Simulation summary

| Crystal | Symmetry | System | Method | Remark | Result |
|---|---|---|---|---|---|
| Os (osmium) | P6_3/mmc | interstitial N (N_i), p(N2) = 1 bar, compound formation neglected | r2SCAN+rVV10 on rescaled r2SCAN geometries | the same calculation in r2SCAN missed its lab check on heats of solution | log10 of the nitrogen solubility (atoms per host atom) at 100 °C -48.3; log10 of the nitrogen solubility (atoms per host atom) at 400 °C -28.8; log10 of the nitrogen solubility (atoms per host atom) at 800 °C -19.7 |
| TaN (tantalum mononitride) | P-62m | added Rh atom, on a N site, having kicked out the N atom | r2SCAN | - | q_Bader(Rh) -0.98 e; Rh magnetic moment 0 μ_B; V_rel 19.8 Å^3; closest Rh-N contact 2.12 angstrom; closest Rh-Ta contact 2.30 angstrom |
| amorphous 1:2:1 indium-gallium-zinc oxide | - | O atom (bonded to 1 In, 1 Ga and 1 Zn; 2.78 Å from the defect) at an O vacancy (charge +2; the missing O was bonded to 2 Ga and 1 Zn; nearest metals Ga at 2.5 Å, Zn at 2.7 Å, Ga at 2.7 Å, Ga at 2.9 Å and Ga at 3.1 Å) | r2SCAN | such values missed their lab check; a learned potential made the glass | ¹⁷O C_Q 4.42 MHz; electric field gradient asymmetry parameter 0.27 |
| reaction of Cl2 with SiH(OSiH3)3 in water to give HCl and SiCl(OSiH3)3 | - | 1 mol dm⁻³ in pure water, undissociated forms, no explicit solvent | ωB97M-V/SMD//B3LYP-D4 | checked against only a few measurements | ΔrG(25 °C) -286.5 kJ mol⁻¹; electronic energy difference ΔEel (products minus reactants) -286.7 kJ mol⁻¹ |
| gaseous TaO(OH)(OtBu)2 | - | name: bis(tert-butoxo)(hydroxo)oxotantalum | ωB97M-V without VV10//ωB97X-D3(BJ) | not checked against measurements | orientationally averaged static electronic polarizability 22.7 Å^3 |
| Ir(111) with 0.25 ML of O in fcc hollows, (2×2) | - | band of the bend of CH bonded to two C and Ru (mixed with the bend of OH bonded to two Ir; the 7th highest in wavenumber of 7 such; one mode per cell) at the reacting site after the step RuCp2 → C10H9Ru* + H* (RuCp2 dissociates at a C-H bond of a ring), cell area 1.0 nm² | r2SCAN+rVV10 | the product may have lower forms | assigned motion's contribution to the vibrational band 64 % |
| monoclinic HfO2 | P21/c | Ti on Hf's site next to interstitial F, charge -2, spin 1/2, about C1 symmetry, nucleus: Hf with 7 O at 2.06 to 2.24 Å, 3.37 Å from the atom with the most spin | DD-PBE0 on HSE06 geometries | hardly checked against measurements for such a metal; the isotropic part lacks core polarization | isotropic hyperfine coupling constant of ¹⁷⁷Hf 6.74 MHz; ¹⁷⁷Hf anisotropic hyperfine parameter b (A∥ = a + 2b) -0.20 MHz |
| zinc-blende gallium(III) phosphide | - | defect pair of a missing P atom and Zn replacing Ga (V_P–Zn_Ga), energetically preferred configuration in each charge state | r2SCAN | not checked against measurements | (0/+2) transition level above the valence band 0.16 eV; pressure coefficient of the (+2/0) transition level relative to the valence band maximum -80 meV/GPa; d[EC − ε(+2/0)]/dP 61 meV/GPa |
| clean Si-Co-Si trilayer-terminated CoSi2(111) | - | surface Co atom (bonded to 7 Si, and to Si of the adsorbate; 0.4 Å below the adsorbate-free surface's top heavy atom) beside reacted SiBr4 (split into Br2Si (on Co and Si) and 2 × Br (on Co and Si)), coverage = 0.91/nm2 | PBEsol ΔSCF on r2SCAN+rVV10 geometries | its lab check passed, but had no case like this; other products may be lower | XPS chemical shift of Co 2p3/2 from the substrate component 0.07 eV |
| adsorbate-free Ta (110) facet | - | Cl atom (bonded to 4 Ta of the surface) of reacted TaCl5 (split into Cl3Ta (on Ta) and 2 × Cl (on Ta)), coverage = 0.81/nm2 | r2SCAN ΔSCF on r2SCAN+rVV10 geometries | its lab check passed, but had no case like this; other products may be lower | Cl 2p3/2 core-level binding energy relative to EF (calibrated against one experimental peak) 199.88 eV |
| aqueous H2O2 etch step on an oxidized Ti nitride surface (cluster Ti(OH)3-NH2, Ti-N bond broken, O-O bond kept) | - | plus 3 explicit H2O, etchant conc. 1 M, route beginning with attachment of the incoming group to the metal | r2SCAN-D4/SMD//B3LYP-D4 | this method missed its lab check; the change with temperature is unreliable; the metal has fewer neighbors than in many solids, so may react far more easily than its film; the metal may hold too few waters; ωB97M-V's barriers on metals are below measured ones | log10 of the reaction rate per bond in 1/s from the Eyring equation at 80 °C with 1 M etchant 6.9 |
| gas-phase dissociation Hf(NMe2)3(NSi2H6) → Hf(NMe2)2(NSi2H6) + NMe2 | - | - | r2SCAN-D4//ωB97X-D3(BJ) | not checked against measurements | dissociation energy at 0 K 3.87 eV |